t-lithium iron dioxide (Pna2_1) by derived from the RPA on the spins' coupling (on r2SCAN+U's orbitals) -> RPA energy of the ferromagnetic state relative to the most stable antiparallel order 263 meV per magnetic atom
Ta5Mo11 (Pm) by r2SCAN+DMFT at 600 K with a fixed double counting -> magnetic-ion share of the DMFT DOS at the gap edge where that share is smaller (0 if gapless or if a wide band sets the gap) 0.00 %
Sr3AlSb3 (Cmce) by diffusion Monte Carlo on cohesion (with LDA's fixed nodes, against r2SCAN) -> DMC correction to the cohesive energy -0.09 eV atom⁻¹
YPt2Si2 (P4/nmm) by r²SCAN -> cell volume per atom 17 Å^3/atom
C4H2O2SCl2 (C2/c) by r2SCAN+D4 -> calculated energy gap 2.4 eV
MnGa (R-3m) by r²SCAN -> net magnetization 0.0 μ_B/atom
LiIr2Si (Fm-3m) by r²SCAN -> shear modulus 141 GPa, Young's modulus 357 GPa
spinel nickel orthogermanate, gap: HSE06, wavelength: 589, thickness: 500 by r2SCAN+U with independent particles and HSE06's gap -> optical absorption coefficient α at 589 nm 0.00 per μm, theoretical maximum solar cell efficiency for a film 500 nm thick 0.0 %, IPA optical dielectric constant 3.94, Abbe number 33.7